Simulation summary

According to DFT (PBE), Pd₂MgLiSb₂ in P4̄m2 has a net magnetic moment of 0.0 μB/atom.
At the DFT (r2SCAN) level, KTaW2O9 in C2 shows a net magnetic moment of 0.0 μB/atom.
At the hybrid DFT (HSE06) level, CsSbO₅H₄ in I4̄ shows a calculated band gap of 4.9 eV.
At the PET-MAD scaled to r2SCAN, in a cluster expansion on structures that the potential relaxed and DFT didn't level, D022 TiAl3 in I4/mmm shows a disordering temperature by a learned potential's cluster expansion, scaled to DFT of 3410 K, a temperature of full disorder by a learned potential's cluster expansion, scaled to DFT of 3480 K, a share of antisites at 1000 K by a learned potential's cluster expansion, scaled to DFT of 0.0 % and an ordering energy by a learned potential's cluster expansion, scaled to DFT of 208 meV per atom.
At the DFT (r2SCAN) level, TiMgNa₂S₄ in I4̄ shows an electronic permittivity by r2SCAN of 4.01.
According to DFT (r2SCAN), La3AgSnS7 in P63 has a density of 5.00 g/cm³, an energy above competing phases of -17 meV/atom and a cohesive energy of 4.97 eV/atom. Measurements on it find a density of 5.158 g/cm³ (hexagonal, calculated from lattice parameters).
At the r2SCAN+rVV10 level, Cs2Mg(TeO3)2 in R-3m shows a net magnetic moment of 0.0 μB/atom.
According to DFT (r2SCAN), GaSr₂Si₃ in P6̄m2 has a share of sunlight that a flat surface absorbs of 48 %, a plasmonic quality −ε1/ε2 at 800 nm of 0.76, a reflectance at 800 nm of 66 %, a transmittance of daylight through a film 10 nm thick of 50 % and a contrast of the reflectance between polarisations at 800 nm of 11 points.
At the harmonic phonons in HSE06 (as a correction to r2SCAN's) level, gruzdevite (Hg₃Cu₆Sb₄S₁₂) shows a mean force constant of Cu by HSE06 of 52 N/m and a root-mean-square displacement of Cu along one axis at 298 K by HSE06 of 0.141 Å.
According to DFT (r2SCAN), SiAsH in Cmc2₁ has a mean electron effective mass of 0.34 m_e.
According to DFT (r2SCAN), HgCuSeCl in Pbam has a density of 6.53 g/cm³, an energy above competing phases of 2 meV/atom and a cohesive energy of 2.52 eV/atom. In the lab, HgCuSeCl (orthorhombic) shows a density of 6.67 g/cm³ (X-ray density from lattice parameters, X-ray diffraction).
At the HSE06 with spin-orbit coupling level, ZnAl2SiP4 in Pmn21 shows an excess of the least direct gap over the band gap by HSE06 with spin-orbit coupling of 0.20 eV and a narrowing of HSE06's band gap by spin-orbit coupling of 0.01 eV.